With GGA-PBEsol, we obtain for monoclinic intermetallic Co2CuAl5 in Pm an electrical resistivity at 300 K of 19.4 micro-ohm cm.

With vdW-DF2, we obtain for wurtzite cadmium(II) selenide (-0.5% biaxial strain in the (11-20) plane) an elastic strain energy of 0.373 meV per atom and a mean in-plane stress σ∥ (positive = tensile) of -0.275 GPa.

With GGA-PBEsol, we obtain for hexagonal strontium palladium silicide SrPdSi in P6_3/mmc a lowest optical phonon frequency at Γ (imaginary shown as negative) of 67.13 1/cm.

Calculations on Ba2ScFeO6 in Fm-3m with GGA-PBEsol (remark: not the ground state) yield a net spin moment of 0.30 μB per atom.

With GFN1-xTB (tight binding), we obtain for 6H-SiC in P63mc (+3% biaxial strain in the (11-20) plane) an elastic strain energy of 27.62 meV per atom and a mean in-plane stress σ∥ (positive = tensile) of 12.59 GPa.

With LDA, we obtain for hexagonal intermetallic BaLa in P-6m2 an average DOS within approximately ±0.2 eV of the Fermi level of 1.873 states/eV per atom.

With MS0, we obtain for tetragonal intermetallic Ru5RhAl6 in P4/mmm an average DOS within approximately ±0.4 eV of the Fermi level of 0.633 states/eV per atom.

Calculations on TiV2SnS8 in P2/m with PBEsol+SOC yield a net spin moment of 0.15 μB per atom.

Calculations on tetragonal intermetallic CuPt4 in I4/m (+0.8% biaxial strain in the (001) plane) with MEAM (force field) yield a lowest optical phonon frequency at Γ (imaginary shown as negative) of 97.40 1/cm.

Calculations on tetragonal intermetallic Hf2Pd3Ag in P4mm (-0.5% uniaxial strain along [001]) with r²SCAN yield a V/N of 17.2 Å³ per atom.

Calculations on rhombohedral Mg2Cd5STe6 in R3m with PET-OMat-S (machine-learned potential) yield a Voigt–Reuss–Hill shear modulus of 12.95 GPa, an E_VRH of 34.69 GPa, an elastic stiffness constant C11 of 56.02 GPa, an elastic stiffness constant C12 of 27.21 GPa, an elastic stiffness constant C13 of 23.39 GPa and an elastic stiffness constant C33 of 63.97 GPa.

With r2SCAN+rVV10, we obtain for trigonal lutetium nickel phosphide LuNi2P2 in P-3m1 a V/N of 14.9 Å³ per atom.